Calculated properties

Task: estimate the hybrid DFT (HSE06) result for N on O's site in cubic BaZrO3 (Pm-3m).
Answer: (+3/+2) triple donor level above the valence band 1.14 eV, (+3/+2) triple donor level below the conduction band 3.55 eV, (0/−1) acceptor level above the valence band 1.82 eV and (0/−1) acceptor level below the conduction band 2.87 eV